Compound	Case	Method	Remark	Shortest Si–I bond [Å]	Longest Si-I bond distance [Å]	Adsorbate–substrate bond distance d(Si–N) [Å]	Height above the topmost non-hydrogen atom of the adsorbate-free surface [Å]
(0001)-oriented β-Si₃N₄ with surface concentrations of 6.0 × 10¹⁴ NH₂/cm² and 6.0 × 10¹⁴ NH/cm²	Si atom (in I3Si; bonded to 3 I, and to N of the surface) of the adsorbed product of the step N-H* + SiI4 → N-SiI3* + HI, at a coverage of 0.67/nm²	r2SCAN+rVV10	the product may have lower forms	2.46	2.48	1.67	1.7